## BeAl2Te4 (010) [Amm2, no. 38]
r2SCAN+rVV10 results
surface formation energy: 0.37 J m⁻²

## InMo3Re3Te8 [R3, no. 146]
r2SCAN+rVV10 results
total magnetic moment per atom: 0.00 Bohr magnetons per atom

## PdPtS2 [P42/m], (110) surface
DFT (r2SCAN) results
surface formation energy: 1.05 J m⁻²

## PbLa2Ti4O12 [I4/mmm]
hybrid DFT (HSE06) results
total magnetic moment per atom: 0.00 Bohr magnetons per atom

## CoPTe [P213, no. 198]
hybrid DFT (HSE06) results
theoretical minimum direct band gap: 1.40 eV

## Be10O7N2 (11-20) [P3m1, no. 156]
DFT (r2SCAN) results
E_vac − E_VBM: 5.57 eV

## YHf3O3N3 [R-3, no. 148]
DFT (r2SCAN) results
theoretical energy band gap: 2.23 eV

## half-Heusler ScNiSb [F-43m], (210) surface, no spin
DFT (r2SCAN) results
surface formation energy: 1.62 J m⁻²